gaseous Co(CH3N(CH3)CH2CHN(CH3)CH3)Cl2 by PW6B95-D3(BJ)//ωB97X-D3(BJ) (remark: spin-contaminated) → energy of the quintet relative to the triplet 35.6 kJ/mol